Within rev-vdW-DF2//r2SCAN+rVV10, the reaction Mo(CO)6 → Mo(CO)5* + CO (neutral ligand's displacement) on α-cristobalite SiO2(101) surface with a single-silanol density of 4.9 nm⁻² (surface supercell of 1.63 nm²) (remark: not checked against measurements) is found to have a ΔE‡ (from the adsorbed state) of 1.33 eV, a ΔE‡ measured from the infinitely separated reactants of 0.90 eV, a backward barrier from the adsorbed products of 0.51 eV and an overall barrier height, largest energy difference between any state and a later, higher one, counting desorption of 1.33 eV.
P segregated to the Σ3 (111)[1-10] symmetric tilt GB in body-centred cubic W (interstitially segregated, 2.87 solute atoms per square nanometre) was studied in PBEsol + spin-orbit coupling + Landauer transport (remark: the same calculation in r2SCAN missed its lab check on pure metals' clean boundaries; the functionals differ widely on the added resistance; may not be converged; the boundary changed form in its last relaxation), where its solute contribution to the specific grain boundary resistance equals 0.12 fΩ m², its AR equals 1.56 fΩ m², its mean electron reflectivity equals 55.3 % and its Landauer G/A equals 0.3538 ×10¹⁵ S/m².
Within DFT (r2SCAN), an O atom (neighbours Ga at 1.86 Å (which has 5 O), Ga at 1.86 Å (5 O), Ga at 1.90 Å (5 O); H at 2.23 Å; 2.23 Å from the defect) at interstitial H (charge 0; as unbonded H; nearest metals Ga at 2.4 Å, Ga at 2.7 Å, Ga at 2.8 Å, Ga at 2.9 Å and Ga at 3.0 Å) in amorphous Ga2O3 (remark: a learned potential made the glass; this form is never the stable one in HSE06) is found to have a ¹⁷O Fermi contact term of -47.2 MHz, a smallest-magnitude principal value of the ¹⁷O hyperfine tensor of -35.8 MHz, an intermediate-magnitude principal component of the oxygen-17 hyperfine interaction of -35.9 MHz and a ¹⁷O hyperfine tensor eigenvalue of greatest magnitude of -69.8 MHz.
Within LC-ωPBE-D3(BJ)/SMD//B3LYP-D4, the cleavage of the Si–N bond of the silicon nitride cluster model Si(NH2)3-N(SiH3)2 by HF in aqueous solution (3 extra explicit H2O, [etchant] = 1 M, associative pathway) (remark: this method missed its lab check; in ωB97M-V/SMD it lies below a neighboring minimum, so is no barrier from that side) is found to have a relative Gibbs energy of transition state 5 (Si–N scission, 25 °C, separated reactants = 0) of 8.1 kJ/mol.
Within harmonic transition-state theory on optB88-vdW//rev-vdW-DF2, the reaction Ir(CH2CHCHCH2)(Cp)* → Ir(CH2CHCHCH2)* + (Cp)* on Ir(111) (remark: the same calculation in rev-vdW-DF2 missed its lab check on barriers; the saddle is mainly another motion than the bond's breaking) is found to have a log10(k1/s⁻¹), forward step, T = 200 °C of 4.8, a log10(k1/s⁻¹), forward step, T = 300 °C of 6.2, a log10(k1/s⁻¹), forward step, T = 400 °C of 7.2, a log10 of the reverse rate coefficient in s⁻¹ per surface site at 300 °C, for unit coverages of the reacting species of -18.8 and a log10 of the fraction of gas-phase collisions with the surface that lead to reaction at 300 °C of -2.6.
An In atom (with a share of the trapped electrons; neighbours O at 2.12, 2.16, 2.17, 2.20 and 2.47 Å; nearest metal Ga at 2.77 Å; 3.69 Å from the defect) at an O vacancy holding one H (charge -1; as H on metal; the missing O was bonded to 3 In and 1 Ga; nearest metals In at 2.1 Å, Ga at 2.2 Å, In at 2.5 Å, In at 2.7 Å and In at 3.7 Å) in In-Ga-O in the amorphous phase (In:Ga at. ratio 3:1) was studied in LAK ΔSCF on r2SCAN geometries (remark: not checked against measurements; a learned potential made the glass; it may ionize in a larger cell; metals trap two of the electrons, and in HSE06 such forms are almost never as stable as charge +1; without the cell's charged background, about 0.2 eV higher per unit of positive charge), where its In 3d BE shift vs. mean In BE of the defect-free film equals -0.68 eV.
the gas-phase reaction ZnI2 → ZnI + I was studied in ωB97M(2)//PBE0-D3(BJ), where its ΔH_diss(298 K) of the bond equals 313.5 kJ/mol.
A H interstitial defect in NiSi (No. 62) (other low-energy H position, 2 Ni + 2 Si coordination, distance to nearest ideal Ni site 1.58 Å) was studied in RPBE on rescaled r2SCAN geometries (remark: not checked against measurements), where its relative energy E_rel with respect to the site most favoured by r2SCAN (H with 3 Ni and 2 Si neighbours, no zero-point correction) equals 0.22 eV.
Within optB86b-vdW on r2SCAN geometries, vacancy-mediated migration of Cu in WSi2 (No. 139) (replacing tungsten, paired with a vacancy on the W sublattice, rich limits from elemental solids or vacancy formation energy falling to zero, secondary compounds ignored) (remark: the same calculation in r2SCAN missed its lab check; may not be converged with the cell's size; an upper bound; diffusion in real samples may be far faster) is found to have a W-rich activation energy for diffusion via equilibrium vacancies of 9.17 eV and a Si-rich activation energy for diffusion via equilibrium vacancies of 8.25 eV.
Within DFT (r2SCAN), a S interstitial defect in MoSi2 (No. 139) (remark: not checked against measurements; a host atom left its site as it relaxed; may not be converged with the cell's size) is found to have a defect formation energy relative to the lowest-energy S site at the Mo-rich limit where a native defect becomes spontaneous of 6.52 eV, a defect formation energy relative to the lowest-energy S site at the Si-rich limit where a native defect becomes spontaneous of 4.70 eV and a defect formation energy relative to the lowest-energy S site, with chemical potentials halfway between their extremes of 5.04 eV.
the step MoF6* + Si* → MoF5* + SiF* on Mo5Si3(110) with Si termination was studied in RPBE//rev-vdW-DF2 (remark: the saddle is only one stage's, and another may be higher; DFT didn't follow the whole path), where its activation energy relative to the separately adsorbed reactants equals 0.77 eV.
Within hybrid DFT (HSE06), an adatom of Al on free-standing monolayer GaS (remark: not checked against measurements) is found to have a binding energy of the free neutral atom to the sheet (positive if bound) of 0.64 eV.
Within r2SCAN + Boltzmann transport with a constant relaxation time, GaPtCa (No. 62) (r2SCAN-relaxed structure, b < a < c) (remark: this method missed its lab check on Hall coefficients for a constant mean free path; the mean Hall coefficient's sign depends on the scattering that is assumed; so anisotropic that a polycrystal's value can lie far from the mean) is found to have an ordinary RH at 295 K (H ∥ a, low-field limit, negative if electron-like) of 2.16 ×10⁻¹⁰ m³/C, a low-field Hall coefficient R0 for H ∥ b at T = 295 K of -0.838 ×10⁻¹⁰ m³/C, an initial slope dρ_H/dB of the ordinary Hall resistivity at 295 K for B ∥ c (negative if electron-like) of 0.874 ×10⁻¹⁰ m³/C and an ordinary ⟨RH⟩ (295 K, B → 0, orientation average) of 0.733 ×10⁻¹⁰ m³/C.
the reaction CHCO* → CHC* + O* on Ru(10-15) was studied in harmonic transition-state theory on r2SCAN+rVV10//rev-vdW-DF2 (remark: the same calculation in rev-vdW-DF2 missed its lab check on barriers), where its log10(k1/s⁻¹), forward step, T = 200 °C equals 5.7, its log10(k1/s⁻¹), forward step, T = 300 °C equals 6.9, its log10(k1/s⁻¹), forward step, T = 400 °C equals 7.8 and its log10 of the reverse rate coefficient in s⁻¹ per surface site at 300 °C, for unit coverages of the reacting species equals -4.9.
Within B2GP-PLYP-D3(BJ)//ωB97X-D3(BJ), the reaction GaH3(PH3)(g) + e⁻ → GaH2(PH3)⁺(g) + H⁻(g) + e⁻ (remark: not checked against measurements) is found to have a thermodynamic threshold energy at 0 K of 8.70 eV.
Within DFT (PBEsol), randomly placed Si atoms on Ti sites in TiC (No. 225) (2.9 defects per 100 lattice sites, i.e. 6% of the Ti sublattice) is found to have an atomic RMSD from ideal lattice sites of 0.03 angstrom and a largest principal strain against the perfect crystal at equal volume (in any cell, uncertain by up to 2 points) of 0.1 %.
Within DFT (r2SCAN), zb-ZnO:Ca with Ca on 8.33% of cation sites (cell and ions relaxed to zero stress, single Zn44Ca4O48 SQS cell) (remark: not checked against measurements) is found to have a total energy relative to the wurtzite structure of 24.2 meV per formula unit.
the gas-phase reaction SiCl3(Me-amd) → SiCl3 + Me-amd (Me-amd: N,N'-dimethylacetamidinato) was studied in r2SCAN-D4//PBE0-D3(BJ) (remark: not checked against measurements), where its ΔH_diss(298 K) of the bond equals 386.0 kJ/mol.
the gas-phase reaction Ti(OMe)4(NMe3) → Ti(OMe)4 + NMe3 was studied in a collision-limit estimate on ωB97M(2)//PBE0-D3(BJ) (remark: not checked against measurements), where its upper bound on log10(k∞/s⁻¹) at 200 °C equals 12.0.
ZrO2 (Pca2₁) doped with Ce at 3.12% of the cation sublattice (fully relaxed, one Zr31CeO64 SQS, lowest unconstrained polarization switching pathway found for 32 f.u.) was studied in DFT (LDA) (remark: not checked against measurements), where its transition-state energy for polarization switching, relative to the initial polar state equals 30.2 meV per formula unit.
the gas-phase dissociative ionization e⁻ + AlH(iPr) → Al(iPr) + H⁺ + 2 e⁻ was studied in CCSD(T)//ωB97X-D3(BJ) (remark: not checked against measurements), where its thermodynamic threshold energy at 0 K equals 15.57 eV.
Within ωB97M-V//PBE0-D3(BJ), the gas-phase reaction Sr(OtBu)2 → Sr(OH)(OtBu) + Me2C=CH2 (remark: not checked against measurements) is found to have a reaction enthalpy at 298 K of 62.5 kJ/mol, a Gibbs free energy of reaction at 298 K and 1 bar of 10 kJ/mol, a Gibbs free energy of reaction at 500 K and 1 bar of -29 kJ/mol and a Gibbs free energy of reaction at 700 K and 1 bar of -67 kJ/mol.
The etch step CH3F(g) → CH3 (on 1 O) + F (on 1 Mg) (CH3F breaking its C-F bond) on MgO(100) (clean surface) (in-plane cell area of 1.41 nm²) was studied in RPBE//r2SCAN+rVV10 (remark: not checked against measurements), where its ΔE_ads prior to reaction (< 0 when bound) equals 0.06 eV and its ΔE (separated reactants → product) equals 0.22 eV.
Within r2SCAN+rVV10, the reaction Si-OH + HCl → Si-Cl + H2O of one molecule with one Si-OH bond in amorphous SiO2 network averaging 1/6 OH group per Si atom (model stoichiometry Si36O75H6) (single typical site, bond length 1.62 Å, target Si coordination: 4 O, leaving O coordination: 1 H and 1 Si, angle to the bond at O: 122°) (remark: this method missed its lab check on reaction energies; the glass is a bond-switching model) is found to have a reaction energy (relative to the gas-phase molecule and pristine glass, by-product in the gas phase, negative if exothermic) of 0.35 eV.
A Mg interstitial defect in zinc-blende SiC (q = +2, defect density 1×10²⁰ cm⁻³, without phonon-carrier scattering) was studied in r2SCAN + T-matrix and Boltzmann transport (remark: this method missed its lab check on dopants that give free carriers; the defect's scattering is probably a little low; may not be converged in the phonon mesh), where its κ_lat at 300 K with defect-induced IFC changes alone (defect mass set to zero) equals 308 W/m·K.
Within r2SCAN-D4//ωB97X-D3(BJ), F⁺ fragment ion production via e⁻ + SiFCl → SiCl + F⁺ + 2e⁻ in the gas phase (remark: not checked against measurements) is found to have a thermodynamic threshold energy at 0 K of 23.77 eV.
Within DFT (r2SCAN), an O atom (bonded to 2 Ga and 1 Zn; 3.30 Å from the defect) at interstitial H (charge +1; as a hydroxyl; nearest metals In at 2.5 Å, Zn at 2.5 Å, Zn at 2.5 Å, Ga at 2.9 Å and In at 3.2 Å) in amorphous InGaZnO_x (In/Ga/Zn molar ratio 1/1/2) (remark: not checked against measurements; a learned potential made the glass; without the cell's charged background, about 0.2 eV higher per unit of positive charge; with the core hole its sign may differ) is found to have an O 1s binding energy shift in the initial-state approximation, relative to the O mean in the pristine film of 0.45 eV and an O 1s binding energy shift in the initial-state approximation, relative to the same atom without the defect of 0.04 eV.
Within r2SCAN+rVV10, one Kr atom in Si4O5N2 with an amorphous structure (transition-state structure in a ring of 6 Si, 3 N and 3 O atoms at the bottleneck of a single cell, with a closest contact of 2.69 Å (Kr–O), centered 1.98 Å from the nearest atom in the unperturbed amorphous network) (remark: a learned potential made the glass) is found to have a Bader charge on Kr of -0.01 e, a maximum atomic displacement of the glass of 0.76 angstrom and an energy cost of deforming the glass of 0.89 eV.
Within scalar-relativistic r2SCAN, a pair of neutral S and Zr atoms in vacuum (energies in the center-of-mass system, classical scattering by the repulsive branch of the lowest state identified) (remark: not checked against measurements) is found to have a cross section for momentum transfer at an energy of 100 eV of 3.95 Å², a cross section for momentum transfer at an energy of 300 eV of 2.38 Å², a cross section for momentum transfer at an energy of 1000 eV of 1.16 Å² and a cross section for momentum transfer at an energy of 3000 eV of 0.555 Å².
Within DFT (r2SCAN), an In atom (neighbours O at 2.05, 2.21, 2.23, 2.23, 2.33 and 2.52 Å; nearest metal In at 3.11 Å; 6.82 Å from the defect) at an O vacancy holding one H (charge 0; as H on metal; the missing O was bonded to 3 In and 1 Zn; nearest metals Zn at 2.1 Å, In at 2.1 Å, In at 2.2 Å, In at 2.4 Å and In at 3.4 Å) in In-Zn-O in the amorphous phase (In:Zn at. ratio 5:1) (remark: not checked against measurements; a learned potential made the glass; it may ionize in a larger cell; this method's Ga and In couplings were 30 to 70% too small in two measured radicals; the isotropic part lacks core polarization; this form is never the stable one in HSE06) is found to have an isotropic hyperfine interaction with the indium-115 nucleus of 70.5 MHz, an A_min(¹¹⁵In) (hyperfine principal value of smallest magnitude) of 68.2 MHz, a middle eigenvalue of the In-115 hyperfine matrix (ordered by magnitude) of 69.0 MHz and a strongest principal hyperfine coupling to the indium-115 nucleus of 74.2 MHz.
Within HSE06 on r2SCAN geometries, an O atom (bonded to 1 In and 2 Zn; to 1 In and 3 Zn without the defect; 3.22 Å from the defect) at interstitial H (charge -1; as a hydroxyl; nearest metals Zn at 2.4 Å, Zn at 2.4 Å, Ga at 2.7 Å, In at 3.0 Å and Zn at 3.4 Å) in low-density non-crystalline InGaZnO4 (mass density 5.24 g/cm³) (remark: such values missed their lab check; a learned potential made the glass; metals trap two of the electrons, and in HSE06 such forms are almost never as stable as charge +1; includes a lasting rearrangement of the glass) is found to have a ¹⁷O quadrupole coupling constant (C_Q) of 3.81 MHz.
the aqueous conversion of [Cu(C4H4O4)(H2O)5] (octahedral, doublet, ligand bound by 1 carboxyl O) to [Cu(C4H4O4)(H2O)3] (square pyramidal, doublet, ligand bound by 2 carboxyl O) (balanced by liquid water; ligand, in any protonation state: succinate) was studied in ωB97M-V/SMD//B3LYP-D4 with no outer waters (remark: not checked against measurements), where its ΔG°(25 °C) equals 0.7 kJ/mol.